(010)-oriented Al$_{2}$FeLiO$_{6}$ surface (C2/m), 16.8 Å thick film
functional: PBEsol
remark: not the ground state
CBM depth below vacuum: 5.74 eV

(11-20)-oriented Ca$_{2}$RaAs$_{2}$ surface (P-3m1), 9.7 Å thick film
functional: MS0
CBM depth below vacuum: 2.24 eV

rhombohedral chromic chloride, two-dimensional (2D) nanosheet, 2-layer-thick film
functional: rev-vdW-DF2
CBM depth below vacuum: 5.04 eV

(010)-oriented Cd$_{3}$Se$_{2}$Te surface (Imm2), 6.6 Å thick film
functional: HSE06
CBM depth below vacuum: 3.74 eV

Ra2SrPo3 (P-3m1), (10-10) surface, 4.4 Å film
functional: PBEsol
CBM depth below vacuum: 4.18 eV

CsAlSe2 (C2/c), (001) surface, 16.6 Å film
functional: PBEsol
CBM depth below vacuum: 2.69 eV

(010)-oriented Bi$_{2}$CaO$_{4}$ surface (Fdd2), 14.9 Å thick film
functional: HSE06
CBM depth below vacuum: 2.29 eV

(11-20)-oriented ordered Rb$_{0.8}$K$_{0.2}$H surface (R-3m), 8.3 Å thick film
functional: r2SCAN
CBM depth below vacuum: 0.47 eV